1. Si dangling bond (backed by two O and one Si) with added H near the interface of SiO2 on Si0.75Ge0.25(110) strained to Si, a-SiO₂ side of interface 1, d = 1.4 Å: HSE (remark: one site in one model; a lower structure may be missing; this method missed its lab check) binding energy (positive if bound) relative to interstitial H 9.5 Å into the Si0.75Ge0.25 (Fermi level at the VBM of Si0.75Ge0.25) 2.28 eV, binding energy (positive if bound) relative to interstitial H 9.5 Å into the Si0.75Ge0.25 (Fermi level at mid-gap of Si0.75Ge0.25) 3.08 eV, binding energy (positive if bound) relative to interstitial H 9.5 Å into the Si0.75Ge0.25 (Fermi level at the CBM of Si0.75Ge0.25) 2.69 eV